Cl at the Σ5 (001) twist grain boundary in bcc Mo (interstitial, 1.01 solute atoms per nm²) was studied in PBEsol + Landauer transport (remark: the same calculation in r2SCAN missed its lab check on pure metals' clean boundaries; may not be converged), where its ΔRA relative to the clean boundary equals 0.060 fΩ m², its RA equals 1.13 fΩ m², its average probability of electron reflection equals 59.0 % and its area-normalized Landauer conductance equals 0.5211 ×10¹⁵ S/m².
Within LAK + Landauer transport, the Al_Ni defect at the Σ9 (221)[11̄0] symmetric tilt GB in CsCl-type NiAl (4.06 solute atoms/nm²) (remark: the same calculation in r2SCAN missed its lab check on pure metals' clean boundaries; a lower structure may exist; may not be converged) is found to have a ΔRA relative to the clean boundary of -0.090 fΩ m², a RA of 1.09 fΩ m², an average probability of electron reflection of 53.6 % and an area-normalized Landauer conductance of 0.4908 ×10¹⁵ S/m².
W at the (10-12)[1-210] symmetric tilt grain boundary in hcp Ru (substituting for Ru, 2.92 solute atoms per nm²) was studied in r2SCAN + Landauer transport (remark: this method missed its lab check on pure metals' clean boundaries; may not be converged), where its ΔRA relative to the clean boundary equals -0.002 fΩ m², its RA equals 0.542 fΩ m², its average probability of electron reflection equals 48.5 % and its area-normalized Landauer conductance equals 0.8955 ×10¹⁵ S/m².
B at the Σ5 (310)[001] symmetric tilt grain boundary in fcc Cu (interstitial, 4.95 solute atoms per nm²) was studied in PBEsol + Landauer transport (remark: the same calculation in r2SCAN missed its lab check on pure metals' clean boundaries; may not be converged), where its ΔRA relative to the clean boundary equals 0.224 fΩ m², its RA equals 0.375 fΩ m², its average probability of electron reflection equals 30.1 % and its area-normalized Landauer conductance equals 0.8021 ×10¹⁵ S/m².